Calculated properties

SrGa3(BO3)4 [R32]; r²SCAN; net magnetization 0.05 μ_B/atom